Fe8 Si1 (No. 139) (non-spin-polarized) was studied in PBEsol, where its a equals 7.261 Å, its lattice constant c equals 3.429 Å, its volumetric mass density equals 8.723 g cm⁻³ and its nearest-neighbor distance averaged over all atoms equals 2.343 Å.
Cd2 Ge1 P3 Sb1 Si1 (No. 1) was studied in r2SCAN, where its hole effective mass (harmonic mean over directions) equals 0.186 m₀.
Ag4 Ba3 Ca1 F4 Se2 Te2 (No. 107) (+0.8% (001) biaxial strain) was studied in r2SCAN, where its ΔE vs. the undeformed cell equals 0.445 meV atom⁻¹ and its average in-plane normal stress (+ tensile, − compressive) equals 0.458 GPa.
C1 N1 Ti2 (No. 164) (P-3m1-ordered, unlike-pair fraction 100%) was studied in GFN1-xTB (tight binding), where its energy relative to the P-3m1 ordering with 33% unlike pairs equals -2.879 meV atom⁻¹.
Within PBEsol, Cd2 Pb2 S3 Te1 (No. 38) is found to have an enthalpy of formation of -0.38 eV/atom.
Al4 Cu3 Ir1 Ta4 (No. 38) (pressure: 10 GPa) was studied in TASK, where its near-Fermi-level density of states (DOS, window half-width ≈ 0.4 eV) equals 0.462 states/eV per atom.
Within SevenNet-0 (machine-learned potential), F2 I2 Rb2 Sr1 (No. 139) (using the Rb2CaF2I2 cell parameters) is found to have a c44 of 5.89 GPa, a ν_VRH of 0.290, a speed of sound (longitudinal, polycrystalline) of 3.003 km s⁻¹, a transverse wave speed c_T in a polycrystalline solid of 1.635 km s⁻¹ and a Debye temperature derived from elastic moduli of 171.6 K.
Within r2SCAN, Ta1 Ti1 W4 (No. 12) (uniaxial strain ∥ [010]: +0.8%) is found to have a near-Fermi-level density of states (DOS, window half-width ≈ 0.2 eV) of 0.680 states/eV per atom, a ΔE vs. the undeformed cell of 1.041 meV atom⁻¹ and a stress along the uniaxial loading direction (positive for tension) of 2.450 GPa.
Within r²SCAN+rVV10, Lu1 N4 O2 Ta2 Y1 (No. 42) is found to have an energy at which optical absorption first reaches 10 per micrometre of 2.014 eV, a R(589 nm) of 31.84 %, an index of refraction at 589 nm of 3.496, a k (589 nm) of 0.548, an index of refraction at 193 nm of 2.112 and a k (193 nm) of 1.494.
Within HSE06, Ti5Al11 (P4mm) (+1.2% uniaxial strain along [110]) is found to have a near-Fermi-level density of states (DOS, window half-width ≈ 0.4 eV) of 0.307 states/eV per atom.
Ca1 Cl6 Ni1 (No. 148) was studied in PBEsol (remark: doubtful: two programs disagree under PBEsol), where its hole effective mass (harmonic mean over directions) equals 5.632 m₀ and its ν_VRH equals 0.335.
Cu2 Se4 Si1 (No. 121) ((110)-plane biaxial strain: +2.4%, cell clamped out of plane) was studied in SevenNet-0 (machine-learned potential), where its ΔE vs. the undeformed cell equals 6.269 meV atom⁻¹ and its average in-plane normal stress (+ tensile, − compressive) equals 1.688 GPa.
Within MEAM (force field), Al3 Pt2 (No. 164) (uniaxial strain ∥ [0001]: -2.4%) is found to have a ΔE vs. the undeformed cell of 7.841 meV atom⁻¹ and a stress along the uniaxial loading direction (positive for tension) of -6.694 GPa.
Within PBEsol, Mg1 S6 Zn5 (No. 21) is found to have a theoretical bandgap energy of 2.24 eV.
Fe1 Ga1 Y1 (No. 129) was studied in PBEsol, where its near-Fermi-level density of states (DOS, window half-width ≈ 0.2 eV) equals 0.805 states/eV per atom.
Within PBEsol, SrTi2HfO6 (P-6m2) is found to have a volumetric mass density of 5.744 g cm⁻³, a nearest-neighbor distance averaged over all atoms of 2.064 Å, an a of 3.554 Å, a lattice constant c of 12.10 Å and an average distance from the Ti site to its 6 nearest neighbors of 2.204 Å.
C1 In1 Nb1 Ta1 (No. 164) was studied in SevenNet-l3i5 (machine-learned potential), where its c44 equals 55.17 GPa, its ν_VRH equals 0.338, its speed of sound (longitudinal, polycrystalline) equals 4.814 km s⁻¹, its transverse wave speed c_T in a polycrystalline solid equals 2.380 km s⁻¹ and its Debye temperature derived from elastic moduli equals 315.7 K.
C18H12Br4 (No. 2) (+1.2% (001) biaxial strain) was studied in r²SCAN+D3(BJ) (remark: doubtful), where its average electron effective mass equals 0.72 m₀.
Al1 C1 Ni2 Ru1 (No. 123) was studied in r2SCAN, where its c33 equals 526.9 GPa, its c44 equals 87.13 GPa, its ν_VRH equals 0.313, its speed of sound (longitudinal, polycrystalline) equals 6.986 km s⁻¹, its transverse wave speed c_T in a polycrystalline solid equals 3.646 km s⁻¹ and its Debye temperature derived from elastic moduli equals 542.7 K.
Within EAM (force field), Co2AgCu (P4mm) (remark: without LO-TO splitting) is found to have a highest phonon wavenumber at q = 0 (without LO–TO splitting) of 271 cm-1.
C1 Fe3 N5 Ti3 (No. 156) was studied in OFR2 (remark: doubtful: it includes the strain energy of another functional's geometry), where its enthalpy of formation equals -0.86 eV/atom.
Within optPBE-vdW, Li1 Sb1 Sr1 (No. 194) is found to have an incompressibility of 34 GPa.
Co1 Cu3 Pt2 (No. 47) (+1.5% (001) biaxial strain) was studied in LDA, where its average volume per atom equals 12.4 A^3/atom.
Within MACE-MPA-0 (machine-learned potential), Ba3 Nb1 O5 (No. 71) is found to have a Voigt–Reuss–Hill shear modulus of 24.24 GPa, a VRH-averaged elastic modulus E of 63.65 GPa, a ν_VRH of 0.313, a speed of sound (longitudinal, polycrystalline) of 3.903 km s⁻¹, a transverse wave speed c_T in a polycrystalline solid of 2.036 km s⁻¹ and a Debye temperature derived from elastic moduli of 256.6 K.
Cd1 Hg1 S4 Tl4 (No. 10) (using the Tl4CdHgSe4 cell parameters) was studied in PBEsol, where its theoretical bandgap energy equals 0.86 eV.
NaBaLaBr6 (P3) (-0.5% biaxial strain in the (0001) plane) was studied in TASK (remark: doubtful), where its hole effective mass (harmonic mean over directions) equals 1.984 m₀.
Fe4 Mn1 Ni1 Pd2 (No. 123) was studied in LDA, where its net magnetic moment μ equals 1.95 Bohr magnetons per atom.
Within r²SCAN+D3(BJ), H1 Hf1 I1 Te1 (No. 160) ([1-100]–[0001] shear strain: +6.75%) is found to have an average electron effective mass of 0.54 m₀.
Ag1 Au1 (No. 129) was studied in r2SCAN, where its enthalpy of formation equals -0.03 eV/atom. When Ag0.5Au0.5 (alloy, Fm-3m) is measured, the formation enthalpy is -0.95 kcal/mol (solid solution).
VOI (P2/c) was studied in PBE0, where its highest spin magnetic moment among all atomic sites equals 1.636 μB.
Mn1 Ni4 P3 Y2 (No. 115) was studied in MS1, where its near-Fermi-level density of states (DOS, window half-width ≈ 0.2 eV) equals 0.551 states/eV per atom, its spin polarization near E_F equals -1.70 % and its highest spin magnetic moment among all atomic sites equals 3.470 μB.
Within vdW-DF, Ba3 Bi2 Li2 Na1 Sb1 (No. 8) is found to have an average electron effective mass of 0.27 m₀.